Q: What does r²SCAN+rVV10 give for AlLiSiS₄ (space group Pc)?
A: The formation energy per atom is -1.15 eV/atom.

Q: What does r²SCAN+U give for Fe₃Pb₂O₆Cl (space group P1̄)?
A: The formation energy per atom is -1.49 eV/atom.